Calculated properties

[r2SCAN+rVV10] wurtzite Al0.75Sc0.25N with substitutional Ca on 6.25% of cations, charge-compensated by N vacancies on 2.08% of the N sublattice, stress-free, one quasi-random Al33Sc12Ca3N47 cell: mean basal-plane Born effective charge of N (⊥ c) = -2.73 e, mean Born effective charge of nitrogen parallel to the c axis = -2.90 e
[r2SCAN with semicore states] InGaZnO4 in the amorphous phase, In atom (bonded to 5 O at 2.12 to 2.20 Å), defect-free, quenched sample 3 (remark: such values missed their lab check, which had only other elements; a learned potential made the glass): indium-115 quadrupolar coupling C_Q = 241 MHz
[r2SCAN+rVV10] rearranged form of α-cristobalite SiO2(101) with NH2, after replacing 4.9 NH2 per nm² by Cl, 1.63 nm² cell (remark: the surface is metastable, as it has a lower form): mean QTAIM (Bader) atomic charge of added Cl bonded to 1 Si = -0.78 e, d_Cl-Si (avg.), added Cl bound to 1 Si = 2.018 Å
[PBEsol] ZrO2 in the tetragonal P42/nmc structure with Sc replacing 6.25% of the cations, charge-balanced by vacancies on 1.56% of the O sites, clamped to the polar phase's (111) plane at +1% biaxial strain, in its own lowest orientation, one quasi-random Zr30Sc2O63 cell (remark: the same calculation in r2SCAN+rVV10 missed its lab check): ΔE relative to the polar Pca2_1 film = 11.8 meV per formula unit
[r2SCAN+rVV10] Cu2O(100) with 5.6×10¹⁴ cm⁻² bridging OH (copper native oxide model), reaction OH* + H2 → H* + H2O, 1.43 nm² cell (remark: not checked against measurements): E(separated products) − E(separated reactants) = 0.10 eV
[transition-state theory on HSE06-D3(BJ)//r2SCAN+rVV10] clean strained-Si (001) surface (2×1, −3.0% in-plane strain), reaction C (adatom) + Si (top layer) → C (top layer) + Si (adatom) (an adatom's exchange into the top layer), 2.22 nm² cell (remark: not checked against measurements): log10 k (k in s⁻¹) at 400 °C = 5.1, log10 k (k in s⁻¹) at 600 °C = 6.9, log10 k (k in s⁻¹) at 800 °C = 8.1, log10 k (k in s⁻¹) at 1000 °C = 8.9
[rev-vdW-DF2] adsorbed CH3C on Ir(111): net QTAIM charge on the adsorbate = -0.21 e, adsorption-induced work function change at a coverage of one adsorbate per 1.03 nm² = -0.47 eV, highest harmonic vibrational frequency of the adsorbate = 2992 cm^-1
[r2SCAN+rVV10] aniline adsorbed on Ge(100)-(2×1), with one OH and one H on each dimer, and every OH on the same side of the row, coverage 0.78 per nm², intact: shortest H···N hydrogen-bond distance (surface O-H donor) = 1.79 Å, largest change in C-N bond length on adsorption = 0.018 Å, largest change in N-H bond length on adsorption = 0.012 Å
[r2SCAN-D4/SMD//B3LYP-D4] aqueous-phase H2SO5 oxidation of the SiH(SiH3)2-SiH3 cluster model of Si at its Si-Si bond, 3 further explicit waters, etchant at 1 mol/L, its parts already together, one-step oxidation (remark: this method missed its lab check): largest free energy barrier at 25 °C measured from the reactants or any preceding minimum = 81.7 kJ/mol, log10 of the Eyring rate constant per bond (s⁻¹) at 25 °C and 1 M preassociated etchant = -1.5
[r2SCAN + Boltzmann transport with a constant mean free path] delta′-Al3Li (Pm-3m), r2SCAN structure (remark: this method missed its lab check; the mean Hall coefficient's sign depends on the scattering that is assumed; the bands' parts of the mean Hall coefficient nearly cancel, so unequal scattering could change even its sign): low-field Hall coefficient R0 at T = 295 K = -0.093 ×10⁻¹⁰ m³/C
[HSE06] alpha-aluminium trifluoride, C at an interstitial site (C(i)) (remark: a lower state may be missing; the guest may have taken a host atom's site; the host's gap may be too narrow; this method missed its lab check): trap level Et − Ev (4+/2+) = 2.83 eV, trap depth Ec − Et (4+/2+) = 7.70 eV
[PBE0-D3(BJ)] gaseous GaH2(NCO): Ga-H bond length (central atom to ligand) = 1.537 Å, Ga-N bond length (central atom to ligand) = 1.834 Å, intrinsic atomic orbital charge on the central Ga = 0.75 e, q(Ga) of the central atom from Bader analysis = 1.38 e
[harmonic transition-state theory on RPBE//rev-vdW-DF2] splitting of surface-bound cyclo[C(CCH)CCHCHCHCH] into the adsorbed fragments cyclo[C(C)CCHCHCHCH] and CH on molybdenum (110): log10 of the rate constant of the forward reaction in s⁻¹ at 200 °C = 1.5, log10 of the rate constant of the forward reaction in s⁻¹ at 300 °C = 3.5, log10 of the rate constant of the forward reaction in s⁻¹ at 400 °C = 5.0, common logarithm of the rate constant of the back reaction in s⁻¹ per site, at 300 °C and unit coverages = 2.4
[TASK] vacant Ge site near the interface between a SiO2 layer and the underlying Si0.75Ge0.25(001) held at the in-plane lattice constant of Si, 2.1 Å into the Si0.75Ge0.25 from interface 1, at a site bonded to 1 Ge + 3 Si (remark: one site in one model; shallow levels aren't counted; the defect moves or rebonds away from this site; includes a wider rearrangement of the stack; a lower state of another sort isn't counted): stable charge state q at EF = EV (Si0.75Ge0.25) = 0.00 e, thermodynamically stable charge state at EF = E_CBM in Si0.75Ge0.25 = -2 e
[PBEsol (partly with r2SCAN force constants) + T-matrix and Boltzmann transport] alpha-beryllium monoxide, Si atom occupying a Be lattice site (Si(Be)), charge +2, no free-carrier scattering, 1e20 defects/cm³, averaged over directions (remark: the same calculation in r2SCAN missed its lab check on dopants that give free carriers; the defect's scattering is probably a little low; the force constants are rough): phononic thermal conductivity kph at 200 K = 335 W/m·K, phononic thermal conductivity kph at 400 K = 155 W/m·K, phononic thermal conductivity kph at 600 K = 106 W/m·K
[PBEsol on rescaled r2SCAN geometries] Al1 Ir1 (#221), freestanding 3.14-nm-thick (100)-oriented thin film, 21 atomic layers, both faces Al-terminated (remark: this method missed its lab check on elements' work functions): Φ = 4.35 eV